First-principles data

When gaseous AlHF2 is calculated with RPBE//r2SCAN+rVV10 (remark: only r2SCAN+rVV10 has a lab check's verdict), the E<sub>dim</sub> per dimer (negative = bound) is -1.52 eV. When gaseous InFI2 is calculated with r2SCAN+rVV10, the E<sub>dim</sub> per dimer (negative = bound) is -2.05 eV. We ran rev-vdW-DF2//r2SCAN+rVV10 on gaseous GaF(OCH3)2 (remark: only r2SCAN+rVV10 has a lab check's verdict) and found that its E<sub>dim</sub> per dimer (negative = bound) is -1.98 eV.